{"formula": "La6IrSn2", "sg": "P-62m", "case": "(10-10) surface, 22.0 Å film", "xc": "HISS", "density of states within about 0.2 eV of the Fermi level [states/eV per atom]": 0.735}
{"formula": "FeNiZn2", "sg": "P4/mmm", "case": "(110) surface, 7.4 Å film", "xc": "HSE12s", "remark": "doubtful", "work function [eV]": 4.06}
{"formula": "Ta2Nb5", "sg": "I4/mmm, tetragonal", "case": "(1 1 0)-oriented surface, 9.3 Å film", "xc": "N12", "density of states within about 0.2 eV of the Fermi level [states/eV per atom]": 1.390}
{"formula": "Sc2SeS", "sg": "R3m, rhombohedral", "xc": "r²SCAN+rVV10", "formation energy [eV/atom]": -2.06}
{"formula": "AmOCl", "sg": "P4/nmm", "case": "(100) surface, 9.9 Å film", "xc": "HSE06", "magnetic moment [μB/atom]": 2.00}
{"formula": "VIr3", "sg": "P6_3/mmc, hexagonal", "case": "(0001)-oriented surface, 6.5 Å film", "xc": "r²SCAN+SOC", "computed band gap [eV]": 0.00}
{"formula": "CoAu2Zn5", "sg": "I4/mmm, tetragonal", "case": "(1 0 0)-oriented surface, 7.9 Å film", "xc": "HSE06", "density of states within about 0.2 eV of the Fermi level [states/eV per atom]": 0.250}
{"formula": "YPt9Ga2", "sg": "P4/mmm, tetragonal", "case": "neutral Ga monovacancy, 24-atom cell, from the pure elements", "xc": "SevenNet-l3i5 (machine-learned potential)", "formation energy [eV]": 2.24}